With HSE06 hybrid DFT, we obtain for Ba on Ga's site in CuAu-ordered GaAlAs2 (P-4m2) (an ordered alloy) (remark: not checked against measurements) a transition level above valence band (0/-1) of 0.66 eV and a transition level below conduction band (0/-1) of 1.18 eV.
Calculations on an extra Cu atom in amorphous W2C (relaxed from the largest voids, mean over sites) with r2SCAN meta-GGA (remark: a learned potential made the glass) yield a Bader charge of Cu (at the easiest hop's saddle) of 0.00 e, a Bader volume of Cu (at the easiest hop's saddle) of 10.9 Å³, a magnetic moment of Cu (at the easiest hop's saddle) of 0.0 μB and a distance from Cu to its nearest atom (at the easiest hop's saddle) of 2.02 Å.
With r2SCAN meta-GGA, we obtain for an O atom (neighbours Zn at 1.87 Å (which has 4 O), In at 2.05 Å (4 O), In at 2.10 Å (3 O); 2.97 Å from the defect) at an O vacancy holding one H (charge 0; as H on metal; the missing O was bonded to 1 In, 1 Ga and 2 Zn; nearest metals Ga at 1.9 Å, Zn at 2.0 Å, In at 2.2 Å, Zn at 2.7 Å and Ga at 3.5 Å) in amorphous InGaZnO<sub>4</sub> with a low mass density of 5.53 g cm⁻³ (remark: a learned potential made the glass; it may ionize in a larger cell; this form is never the stable one in HSE06) a net s spin on the atom (in its PAW sphere) of 0.007 electrons and a net p spin on the atom (in its PAW sphere) of 0.048 electrons.
Calculations on a surface Ir atom (bonded to 9 Ir, and to I and Hf of the adsorbate; 1.2 Å below the adsorbate-free surface's top heavy atom) beside intact adsorbed HfI4 on Ir(111)-(2×2) with 0.25 ML of O in fcc sites (coverage 0.98 × 10¹⁴ cm⁻²) with RPBE ΔSCF on r2SCAN+rVV10 geometries (remark: its lab check passed, but had no case like this; partly dissociated, with a bond stretched by over 18%; at best metastable, as a reacted form is lower; a bond of the surface opens) yield a core-level Ir 4f7/2 binding energy (from the Fermi level, calibrated to one measured line) of 60.51 eV and a core-level Ir 4f7/2 binding-energy shift (relative to the substrate's own line) of -0.29 eV.
With ωB97M-V//ωB97X-D3(BJ), we obtain for gaseous WF2Cl2⁺ (cation of: dichlorodifluorotungsten) a ground-state spin multiplicity of 2.
With RPA@PBEsol//r2SCAN+rVV10, we obtain for acetylacetone (enol) adsorbed on bare Cu(111) (molecular adsorption, coverage 1.14 nm⁻²) (remark: this method missed its lab check) an adsorption energy (negative if bound) of -0.43 eV.
With PBEsol + defect scattering theory, we obtain for Pt on Al's site in PtAl2 (Fm-3m) (remark: not checked against measurements; spin-orbit coupling would change it) a residual resistivity in the dilute limit of 7.32 μΩ cm per at.%.
With rev-vdW-DF2, we obtain for the sublimation 1/2 Cu2(iPr-guan)2(s) → CuC9H20N3(g) (molecular crystal, space group C2221, 2 formula units per primitive cell) (remark: this method missed its lab check on differences between like compounds; this functional's sublimation energies depend on the pseudopotentials) a static sublimation energy (no vibrations) of 287.9 kJ/mol and a sublimation enthalpy at 298 K of 281.2 kJ/mol.